Computed values

Compound & Symmetry & Case & Functional & Remark & ΔE_sub [eV] \\
\hline
In6NP3As2 & Pm & Sn substituting for In (site 2 of 6), 1 in 12 & optB88-vdW & doubtful: it includes the strain energy of another functional's geometry & 0.29 \\
L12 Ru3Nb & - & Ir dopant on a Nb site (Ir_Nb), substituted fraction x = 1/8 & PET-OMAD-S (machine-learned potential) & - & 0.73 \\
CaAuGa6 & P4/mmm & Li substituting for Au, 1 in 4 & DFT-PBEsol & - & 0.65 \\
orthorhombic In2AuPt2La3Mg & Amm2 & Ge dopant on an In site (Ge_In), substituted fraction x = 1/8 & PET-OMAD-S (machine-learned potential) & - & -0.22 \\